Computed values

[r2SCAN molecular dynamics] α-cristobalite SiO2(101) with 4.9 Si-CH3 per nm², recoil ejection of CH3 from the surface, kick along the outward normal to the group CH3 as a whole, which has 1 C-Si bond to the surface and whose C lies 0.70 Å below the highest atom, 1.63 nm² cell at 0 K, one trajectory after a recoil of 4.817 eV: perpendicular kinetic energy E⊥ of CH3 at 6.97 fs = 3.54 eV, perpendicular kinetic energy E⊥ of CH3 at 16.66 fs = 1.73 eV, perpendicular kinetic energy E⊥ of CH3 at 28.66 fs = 0.75 eV, perpendicular kinetic energy E⊥ of CH3 at 48.16 fs = 0.33 eV